## lanthanum yttrium oxide LaYO₃ [P3m1, No. 156], at 3 GPa
PET-MAD-S 1.6 (machine-learned potential) results
mean κ_lat (T = 300 K): 4.369 W m⁻¹ K⁻¹
lattice thermal conductivity perpendicular to the c axis at 300 K: 4.492 W m⁻¹ K⁻¹
κL,c(300 K): 4.122 W m⁻¹ K⁻¹
directionally averaged lattice thermal conductivity at 300 K without isotope scattering: 4.370 W m⁻¹ K⁻¹

## zinc-blende AlAs [F-43m], at 1 GPa
DFT (PBEsol) results
mean κ_lat (T = 300 K): 74.33 W m⁻¹ K⁻¹
directionally averaged lattice thermal conductivity at 300 K without isotope scattering: 74.33 W m⁻¹ K⁻¹
observed: AlAs (F-43m) at ambient pressure: thermal conductivity 84 W/(m K) (bulk, approximate value)

## potassium zinc antimonide KZnSb [P6̄m2, No. 187]
PET-MAD-S 1.6 (machine-learned potential) results
mean κ_lat (T = 300 K): 4.295 W m⁻¹ K⁻¹
lattice thermal conductivity perpendicular to the c axis at 300 K: 5.830 W m⁻¹ K⁻¹
κL,c(300 K): 1.225 W m⁻¹ K⁻¹
directionally averaged lattice thermal conductivity at 300 K without isotope scattering: 4.388 W m⁻¹ K⁻¹

## C [Fd3̄m, No. 227], at 4 GPa
DFT (PBEsol) results
mean κ_lat (T = 300 K): 2437 W m⁻¹ K⁻¹
directionally averaged lattice thermal conductivity at 300 K without isotope scattering: 3347 W m⁻¹ K⁻¹
observed: C (diamond, Fd-3m) at ambient pressure: thermal conductivity 21 W/(cm K)